tetragonal Al3AgPtCo in I4/mmm, #139, on the lattice of CoNiAgAl3 | PBEsol+SOC | density of states N(E) averaged over approximately EF ± 0.4 eV 0.401 states/eV per atom | maximum site-projected spin moment 0.633 Bohr magnetons | maximum magnitude of the site-projected orbital moment 0.016 Bohr magnetons
tetragonal SnFeMg in P4/nmm, #129, spins parallel | BLYP | density of states N(E) averaged over approximately EF ± 0.4 eV 0.692 states/eV per atom | spin polarization P close to the Fermi level -39.46 % | maximum site-projected spin moment 2.544 Bohr magnetons